* Sn2CTe6 (C222), at p = 1 GPa: PET-OMat-S (machine-learned potential) volume 42.8 Å³ per atom
* K4SnS4 (P-43m): RPBE mean electron mass 0.46 electron masses
* ordered Hf0.5Zr0.5O2 (Cmmm): PBE energy relative to the Pmmn structure -10.18 meV/atom
* Al6Sb5Bi (P-4m2): PET-OMAD-S (machine-learned potential) shear modulus (Hill average) 28.28 GPa, Young's modulus (Hill average) 71.18 GPa, elastic constant C11 92.09 GPa, elastic constant C12 19.08 GPa, elastic constant C13 36.35 GPa, elastic constant C33 74.53 GPa